Calculated properties

C6H8F12N4Ta2 (space group P2_1/c, no. 14) by r2SCAN+rVV10 -> energy above hull 92 meV/atom, cohesive energy 5.07 eV/atom, density 3.46 g/cm³, formation energy with spin-orbit coupling -1.582 eV/atom
Sm3BiO3 (space group C2/m, no. 12) by r²SCAN -> electron mass (along b) 1.2 m_e, electron mass (at 19° from the normal to the ab plane) 1.2 m_e, electron mass (at 19° from a) 4.2 m_e
La3RhPd2InSn2 (space group Amm2, no. 38) by r²SCAN -> electrons per atom (filled shells, Pd 4d) 9.2, band centre from the Fermi level (filled shells, Pd 4d) -3.27 eV, electrons per atom (filled shells, In 5s) 1.2, band centre from the Fermi level (filled shells, In 5s) -5.40 eV, electrons per atom (filled shells, In 5p) 2.0, band centre from the Fermi level (filled shells, In 5p) -2.06 eV
Ca5Ag4Ga (space group P4/mmm, no. 123) by r²SCAN -> mean Bader basin volume (Ca) 15.1 Å³, mean Bader basin volume (Ag) 34.7 Å³, mean Bader basin volume (Ga) 34.9 Å³
K2BaSnTe4 (space group I-42m, no. 121) by r2SCAN+rVV10 -> mean Bader charge (K) 0.79 e, mean Bader charge (Ba) 1.41 e, mean Bader charge (Sn) 0.76 e, mean Bader charge (Te) -0.94 e
Pb5Cu2(CO3)(SO4)3(OH)6 (space group Pmn21) by r2SCAN+U+rVV10 -> net magnetic moment 0.0 μB/atom
Ba2B2O5 (space group P21/c) by r2SCAN shifted to the HSE06 gap -> refractive index at long wavelengths 1.67, electronic permittivity 2.78, refractive index at 589 nm 1.68, birefringence at long wavelengths 0.043, birefringence at 589 nm 0.046, Abbe number 56
Bi2TaO5F (space group Pca2_1, no. 29) by r²SCAN -> field gradient Vzz (Ta) 18.6 ×10²¹ V/m², field gradient's asymmetry (Ta) 0.24, quadrupole coupling size (Ta) 1427 MHz, highest NQR line (Ta) 304 MHz, field gradient Vzz (F) 2.22 ×10²¹ V/m², field gradient's asymmetry (F) 0.14
Li2Cd2TeO6 (space group C2/m, no. 12) by r²SCAN -> field gradient Vzz (Li) -0.24 ×10²¹ V/m², field gradient's asymmetry (Li) 0.54, quadrupole coupling size (Li) 0.230 MHz, highest NQR line (Li) 0.120 MHz, field gradient Vzz (Cd) 6.41 ×10²¹ V/m², field gradient's asymmetry (Cd) 0.07
La2Re3B7 (space group Pcca, no. 54) by r²SCAN -> electrons per atom (filled shells, La 5d) 2.0, band centre from the Fermi level (filled shells, La 5d) -3.31 eV, electrons per atom (filled shells, La 4f) 0.2, band centre from the Fermi level (filled shells, La 4f) -1.96 eV, electrons per atom (filled shells, Re 5d) 5.8, band centre from the Fermi level (filled shells, Re 5d) -3.37 eV
Pd2CuSn (space group Pmmn) by r²SCAN -> mean Bader basin volume (Pd) 16.8 Å³, mean Bader basin volume (Cu) 11.9 Å³, mean Bader basin volume (Sn) 15.9 Å³
Y4AsSe3 (space group Cmmm, no. 65) by r²SCAN -> electrons per atom (filled shells, Y 4d) 2.1, electrons per atom (filled shells, As 4s) 1.5, band centre from the Fermi level (filled shells, As 4s) -11.77 eV, electrons per atom (filled shells, As 4p) 3.9, band centre from the Fermi level (filled shells, As 4p) -3.62 eV, electrons per atom (filled shells, Se 4p) 4.6
Mn6RuPt (space group P4/mmm) by r²SCAN -> net magnetic moment 0.9 μB/atom
SrPtRuO6 (space group P312, no. 149) by r²SCAN -> unscreened plasma energy of free electrons 1.25 eV, least unscreened plasma energy over polarisations 0.66 eV, lowest plasmon 0.63 eV, width of clear window above plasmon 0.00 eV, sunlight absorbed by an opaque piece 76 %, daylight through a 10 nm film 81 %
HfTaMo4 (space group Cmmm, no. 65) by r²SCAN -> states at Fermi level with spin-orbit coupling 0.49 per eV per atom
Sr3CaI8 (space group R-3m, no. 166) by r2SCAN+rVV10 -> electrons per atom (filled shells, I 5p) 5.7, band centre from the valence band top (filled shells, I 5p) -1.22 eV